Simulation summary

Cu (#225), Ni-F pair (Ni on Cu's site and F on Cu's site), 108-site supercell, pair separation 2.07 Å, lattice-site separation 2.53 Å, 4 common host neighbors
functional: r²SCAN
local magnetic moment on Ni: 0.36 μB
local magnetic moment on F: 0.02 μB